DFT results

formula & space group & system & functional & remark & result \\
\hline
NiBi$_2$O$_6$ & #150 & - & r²SCAN+U & - & calculated band gap 0.00 eV \\
Nb$_2$Sr$_7$O$_{12}$ & #148 & - & MS2 & - & volume 15.5 Å³ per atom \\
Rh7AsP3 & I4/mmm & - & r2SCAN meta-GGA & - & mean surface energy of the equilibrium shape 0.66 J/m²; share of the equilibrium shape on its main form of face 74 %; flatness of the equilibrium shape 5.65; elongation of the equilibrium shape 1; sphericity of the equilibrium shape 0.59; formation energy of a 5 nm particle -0.624 eV per atom \\
alpha-Se$_4$N$_4$ (22-1) & - & - & r²SCAN+rVV10 & - & surface energy 0.21 J/m² \\
PmAlO3 & P63/mmc & - & r2SCAN meta-GGA & 4f moments left out & net magnetic moment 0.00 μB per atom \\
VTiB$_3$ & #63 & - & r2SCAN meta-GGA & - & density 4.95 g/cm³; cohesive energy 6.43 eV/atom; states at Fermi level 0.233 per eV per atom \\
In$_3$Pd & #63 & $\mathrm{H_{i}}$ & revTPSS & in a cell of 16 atoms & binding energy of one added H atom -0.99 eV; volume that one added H atom takes up 6.4 Å³ \\
FeGe$_{16}$Si$_6$O$_{48}$P & #1 & - & r2SCAN meta-GGA & - & formation energy -2.08 eV per atom \\